cubic NaCl (100) on top of orthorhombic BaTiO3 (100), fit 3
functional: r2SCAN+rVV10
work of separation: 0.410 J/m2
minimum distance across the interface d_min: 2.49 Å
interfacial dipole: -0.293 eV

trigonal Ag2F (10-10) contact on tetragonal ZnIn2Se4 (100)
functional: r2SCAN+rVV10 with HSE06 band edges
remark: this method failed a lab check: a barrier's change between two metals on one substrate
E_c − E_F at the interface: 0.605 eV
E_F − E_v at the interface: 1.21 eV